Computed values

Ni3Y3Pr4 in P6_3mc; r²SCAN; formation energy: -0.2 eV/atom